First-principles data

1. Al5Ga3N4As4 [R3m, No. 160]: PET-MAD-S 1.6 (machine-learned potential) bulk modulus K 105 GPa
2. MnCo4Al2Ga [Pmmm, No. 47]: DFT (PBEsol) bulk modulus K 199 GPa
3. XeN2O4F2 [P-1, No. 2]: HSE06+D3(BJ) bulk modulus K 8 GPa
4. Cu4AgAl [C2/m, No. 12]: DFT (PBEsol) bulk modulus K 147 GPa
5. GaAl2Sb3 [P3m1, No. 156]: PET-OMat-S (machine-learned potential) bulk modulus K 46 GPa
6. Ga3Al2P4Sb [Imm2, No. 44]: GFN1-xTB (tight binding) bulk modulus K 69 GPa
7. TlAgPtF6 [P312, No. 149]: r2SCAN meta-GGA bulk modulus K 26 GPa
8. Fe5Ir [Cmmm, No. 65]: MACE-MPA-0 (machine-learned potential) bulk modulus K 192 GPa
9. In5PSb4 [I-4, No. 82], at 3 GPa: PET-OMAD-S (machine-learned potential) bulk modulus K 59 GPa
10. Co5Mo3 [P4/mmm, No. 123]: EAM (force field) (remark: not the ground state; doubtful: it relaxed to a cell whose proportions differ from the given one's by over 8%) bulk modulus K 172 GPa
11. Hg3Zn3Se4Te2 [Cm, No. 8]: PET-MAD-S 1.6+D3(BJ) (machine-learned potential) bulk modulus K 51 GPa
12. Ca3Tl4Al2 [C2/m, No. 12]: PET-MAD-S 1.6 (machine-learned potential) bulk modulus K 40 GPa
13. Cs2InBr5 [P4/mmm, No. 123]: PET-OMat-S (machine-learned potential) bulk modulus K 9 GPa
14. Nb3MnO6 [P6_322, No. 182]: MACE-MPA-0 (machine-learned potential) bulk modulus K 126 GPa
15. BaZnGa2 [Cmcm]: PET-OMAD-S (machine-learned potential) bulk modulus K 42 GPa
16. LaFe2Zn2C [P4/mmm], on the lattice of LaRu2Zn2C: PET-OMat-S (machine-learned potential) bulk modulus K 66 GPa
17. EuNi4Sb2 [P4_2/mnm, No. 136]: DFT (PBEsol) bulk modulus K 123 GPa
18. Al2S3 [I4_1md, No. 109], on the lattice of Al2Se3: HSE06 hybrid DFT bulk modulus K 22 GPa
19. La4CoBi2 [P2_1/m, No. 11]: SevenNet-l3i5 (machine-learned potential) (remark: doubtful: it relaxed to a cell whose proportions differ from the given one's by over 8%) bulk modulus K 35 GPa
20. Mn3CP [Cmcm, No. 63]: SevenNet-l3i5 (machine-learned potential) (remark: doubtful: it relaxed to a cell whose proportions differ from the given one's by over 8%) bulk modulus K 207 GPa
21. SrS3 [P-42_1m, No. 113]: vdW-DF3-opt2 bulk modulus K 46 GPa
22. Nb2WMo4 [Fmm2, No. 42]: PET-OMAD-S (machine-learned potential) bulk modulus K 230 GPa
23. LuTaN2 [P6_3/mmc, No. 194]: PET-OMAD-S (machine-learned potential) bulk modulus K 241 GPa
24. Na2CdSiS4 [I-42m]: PET-MAD-S 1.6 (machine-learned potential) bulk modulus K 42 GPa
25. Sr2NiO3F [P4/nmm, No. 129]: DFT (PBEsol) bulk modulus K 114 GPa
26. Ba5Mn5O13 [P4/m, No. 83]: PET-OMat-S (machine-learned potential) bulk modulus K 100 GPa
27. InGaS2Se [Cmc2_1, No. 36]: MACE-MPA-0+D3(BJ) (machine-learned potential) bulk modulus K 41 GPa
28. BaRhO6Br [P312, No. 149]: HSE06 hybrid DFT bulk modulus K 110 GPa
29. W2PtCo2Si4 [P3m1, No. 156]: DFT (PBEsol) bulk modulus K 214 GPa
30. SrPbTe2 [P4/mmm, No. 123]: PET-OMAD-S (machine-learned potential) bulk modulus K 38 GPa
31. HgBeS2 [R3m, No. 160]: PET-OMAD-S (machine-learned potential) bulk modulus K 69 GPa
32. Nb2Ti3Cu4 [P-3m1, No. 164]: SevenNet-l3i5 (machine-learned potential) bulk modulus K 150 GPa